| compound | system | theory | remark | result |
|---|---|---|---|---|
| ZnEt2 adsorbed on amorphous Al2O3 with 7.2 OH per nm² | coverage 0.45 per nm², intact | HSE06-D3//r²SCAN+rVV10 | not checked against measurements; one small patch, and a learned potential made the glass; the surface is metastable, as it has a lower form; at best metastable, as a reacted form is lower in r2SCAN+rVV10 | adsorption energy, negative when adsorption is favourable -1.13 eV |
| H2 adsorbed on β-Si3N4(0001) carrying 6.0 F atoms and 6.0 NH groups per square nanometre | molecular adsorption, coverage 0.67 nm⁻² | rev-vdW-DF2//r²SCAN+rVV10 | not checked against measurements | adsorption energy, negative when adsorption is favourable -0.07 eV |
| Co(CO)3(NO)/Si(100)-p(2×2), clean surface with buckled dimers | molecular adsorption, coverage 0.85 nm⁻² | ωB97M-V//r²SCAN+rVV10 | the same calculation in r2SCAN+rVV10 missed its lab check | adsorption energy, negative when adsorption is favourable -2.72 eV |
| AlMe3 adsorbed on amorphous HfO2 with 6.7 OH per nm² | molecular adsorption, coverage 0.84 nm⁻² | RPBE-D3//r²SCAN+rVV10 | not checked against measurements; one small patch, and a learned potential made the glass; counts from the monomer, though the vapour can be largely dimers; a bond of the surface opens | adsorption energy, negative when adsorption is favourable -1.35 eV |
| MoO2Br2* on Mo(321) | - | RPBE//rev-vdW-DF2 | the same calculation in rev-vdW-DF2 missed its lab check; some starts fell apart, so it may be short-lived | surface binding energy of the adsorbate, E_b (negative if bound) -4.41 eV; E_form using solid Mo and HBr, H2O and H2 gases as references -5.29 eV |
| SiMe3(OMe) adsorbed on Ru(0001), with a full layer of H in fcc hollows | molecular adsorption, coverage 0.99 nm⁻² | vdW-DF2 | not checked against measurements | adsorption energy, negative when adsorption is favourable -0.44 eV |
| PCl3 adsorbed on the α-quartz SiO2 (0001) surface (9.7 geminal silanols nm⁻²) | molecular adsorption, coverage 0.70 nm⁻² | HSE06-D3//r²SCAN+rVV10 | the same calculation in r2SCAN+rVV10 missed its lab check | adsorption energy, negative when adsorption is favourable -0.37 eV |
| phenol adsorbed on TiN(111), with a full layer of NH in the places of the next N | coverage 1.08 per nm², intact | r²SCAN+rVV10 | not checked against measurements; an idealized termination | adsorption energy, negative when adsorption is favourable -0.60 eV |
| Al(N(CH3)2)2Cl on Al/Rh-terminated RhAl(110) | - | r²SCAN+rVV10//rev-vdW-DF2 | the same calculation in rev-vdW-DF2 missed its lab check | surface binding energy of the adsorbate, E_b (negative if bound) -2.94 eV; formation energy (reference states: Al(s), CH4(g), NH3(g), HCl(g), H2(g)) -0.30 eV |